Computed values

Al-doped 3C-SiC (F-43m) with 3.12% of the C sites substituted (1.5×10²¹ cm⁻³) (non-SOC calculation, ordered array of neutral impurities, host at its undoped r2SCAN lattice constants) was studied in HSE06 on r²SCAN geometries (remark: not checked against measurements; the valence band edge is ill-defined), where its calculated mean energy of the lowest majority-spin impurity band in the gap (above the valence band edge) equals 0.60 eV, its calculated bottom of the lowest majority-spin impurity band in the gap (above the valence band edge) equals 0.55 eV, its calculated top of the lowest majority-spin impurity band in the gap (above the valence band edge) equals 1.22 eV, its occupation of the lowest majority-spin impurity-derived band between the VBM and CBM equals 100 %, its share on Al of the lowest majority-spin impurity band in the gap equals 21 % and its share on Al's neighbors of the lowest majority-spin impurity band in the gap equals 33 %. Within r²SCAN, 3C-SiC (F-43m) with Al on 3.7% of the C sites (1.8×10²¹ cm⁻³) (periodic array of neutral dopants, at the undoped r2SCAN lattice, no spin-orbit coupling) (remark: not checked against measurements; the valence band edge is ill-defined) is found to have a calculated mean energy of the lowest majority-spin impurity band in the gap (above the valence band edge) of 0.53 eV, a calculated bottom of the lowest majority-spin impurity band in the gap (above the valence band edge) of 0.07 eV, a calculated top of the lowest majority-spin impurity band in the gap (above the valence band edge) of 1.54 eV, an occupation of the lowest majority-spin impurity-derived band between the VBM and CBM of 100 %, a share on Al of the lowest majority-spin impurity band in the gap of 21 % and a share on Al's neighbors of the lowest majority-spin impurity band in the gap of 35 %.